Calculated properties

| formula | case | theory | remark | result |
|---|---|---|---|---|
| gaseous LaH(tBu)2 | name: bis(tert-butyl)hydridolanthanum | binary-encounter-Bethe (BEB) theory on Hartree-Fock orbitals with an ωB97M-V threshold | not checked against measurements | electron-impact TICS at 8 eV 0.306 Å²; electron-impact TICS at 10 eV 1.72 Å²; electron-impact TICS at 12 eV 3.22 Å²; electron-impact TICS at 15 eV 5.88 Å²; electron-impact TICS at 20 eV 11.9 Å²; electron-impact TICS at 30 eV 20.3 Å² |
| gaseous MnCp(CO)(PH3) | name: carbonyl(cyclopentadienyl)(phosphine)manganese | binary-encounter-Bethe (BEB) theory on Hartree-Fock orbitals with an ωB97M-V threshold | not checked against measurements; a ground state's spin is unsure | electron-impact TICS at 8 eV 0.398 Å²; electron-impact TICS at 10 eV 1.11 Å²; electron-impact TICS at 12 eV 2.07 Å²; electron-impact TICS at 15 eV 3.64 Å²; electron-impact TICS at 20 eV 7.62 Å²; electron-impact TICS at 30 eV 13.9 Å² |
| gaseous CoCp(SMe2) | name: (cyclopentadienyl)(dimethyl sulfide)cobalt | binary-encounter-Bethe (BEB) theory on Hartree-Fock orbitals with an ωB97M-V threshold | not checked against measurements | electron-impact TICS at 8 eV 0.344 Å²; electron-impact TICS at 10 eV 1.25 Å²; electron-impact TICS at 12 eV 2.33 Å²; electron-impact TICS at 15 eV 4.34 Å²; electron-impact TICS at 20 eV 8.79 Å²; electron-impact TICS at 30 eV 15.8 Å² |
| gaseous HfCl2(OiPr) | name: dichloro(isopropoxo)hafnium | binary-encounter-Bethe (BEB) theory on G0W0 levels//ωB97X-D3(BJ) | not checked against measurements | electron-impact TICS at 8 eV 0.119 Å²; electron-impact TICS at 10 eV 0.452 Å²; electron-impact TICS at 12 eV 0.877 Å²; electron-impact TICS at 15 eV 3.48 Å²; electron-impact TICS at 20 eV 8.50 Å²; electron-impact TICS at 30 eV 15.3 Å² |
| gaseous GeMe2(OMe) | name: methoxodimethylgermanium | binary-encounter-Bethe (BEB) theory on G0W0 levels//ωB97X-D3(BJ) | not checked against measurements | electron-impact TICS at 8 eV 0.0379 Å²; electron-impact TICS at 10 eV 0.320 Å²; electron-impact TICS at 12 eV 0.914 Å²; electron-impact TICS at 15 eV 2.28 Å²; electron-impact TICS at 20 eV 5.73 Å²; electron-impact TICS at 30 eV 10.6 Å² |
| gaseous LaI2 | name: lanthanum diiodide | binary-encounter-Bethe (BEB) theory on G0W0 levels//ωB97X-D3(BJ) | not checked against measurements | electron-impact TICS at 8 eV 0.741 Å²; electron-impact TICS at 10 eV 1.73 Å²; electron-impact TICS at 12 eV 4.74 Å²; electron-impact TICS at 15 eV 8.61 Å²; electron-impact TICS at 20 eV 12.8 Å²; electron-impact TICS at 30 eV 17.1 Å² |
| gaseous Au(C2H4) | name: (ethylene)gold | binary-encounter-Bethe (BEB) theory on G0W0 levels//ωB97X-D3(BJ) | not checked against measurements | electron-impact TICS at 8 eV 0.235 Å²; electron-impact TICS at 10 eV 0.670 Å²; electron-impact TICS at 12 eV 1.69 Å²; electron-impact TICS at 15 eV 3.47 Å²; electron-impact TICS at 20 eV 6.29 Å²; electron-impact TICS at 30 eV 10.0 Å² |
| gaseous Zr(MeCp)2Me | name: methylbis(methylcyclopentadienyl)zirconium | binary-encounter-Bethe (BEB) theory on G0W0 levels//ωB97X-D3(BJ) | not checked against measurements | electron-impact TICS at 8 eV 0.649 Å²; electron-impact TICS at 10 eV 2.36 Å²; electron-impact TICS at 12 eV 4.57 Å²; electron-impact TICS at 15 eV 9.23 Å²; electron-impact TICS at 20 eV 17.8 Å²; electron-impact TICS at 30 eV 29.7 Å² |
| gaseous Mo(iPrCp)2 | name: bis(isopropylcyclopentadienyl)molybdenum | binary-encounter-Bethe (BEB) theory on G0W0 levels//ωB97X-D3(BJ) | not checked against measurements | electron-impact TICS at 8 eV 1.11 Å²; electron-impact TICS at 10 eV 3.20 Å²; electron-impact TICS at 12 eV 5.64 Å²; electron-impact TICS at 15 eV 11.4 Å²; electron-impact TICS at 20 eV 22.2 Å²; electron-impact TICS at 30 eV 37.1 Å² |
| gaseous Mo(NtBu)2(NMe2) | name: bis(tert-butylimido)(dimethylamido)molybdenum | binary-encounter-Bethe (BEB) theory on Hartree-Fock orbitals with an ωB97M-V threshold | not checked against measurements | electron-impact TICS at 8 eV 0.197 Å²; electron-impact TICS at 10 eV 0.839 Å²; electron-impact TICS at 12 eV 1.95 Å² |
| gaseous Cu(CNMe) | name: (methyl isocyanide)copper | binary-encounter-Bethe (BEB) theory on G0W0 levels//ωB97X-D3(BJ) | not checked against measurements | electron-impact TICS at 8 eV 1.10 Å²; electron-impact TICS at 10 eV 1.93 Å²; electron-impact TICS at 12 eV 2.73 Å²; electron-impact TICS at 15 eV 3.82 Å²; electron-impact TICS at 20 eV 5.77 Å²; electron-impact TICS at 30 eV 8.63 Å² |
| gaseous HfCp(NH2) | name: amido(cyclopentadienyl)hafnium | binary-encounter-Bethe (BEB) theory on G0W0 levels//ωB97X-D3(BJ) | not checked against measurements; spin-contaminated | electron-impact TICS at 8 eV 1.17 Å²; electron-impact TICS at 10 eV 2.53 Å²; electron-impact TICS at 12 eV 4.26 Å²; electron-impact TICS at 15 eV 6.93 Å²; electron-impact TICS at 20 eV 11.3 Å²; electron-impact TICS at 30 eV 17.0 Å² |
| gaseous Ta(NEtMe)3 | name: tris(ethylmethylamido)tantalum | binary-encounter-Bethe (BEB) theory on G0W0 levels//ωB97X-D3(BJ) | not checked against measurements | electron-impact TICS at 8 eV 2.37 Å²; electron-impact TICS at 10 eV 4.28 Å²; electron-impact TICS at 12 eV 6.27 Å²; electron-impact TICS at 15 eV 10.6 Å²; electron-impact TICS at 20 eV 19.6 Å²; electron-impact TICS at 30 eV 32.1 Å² |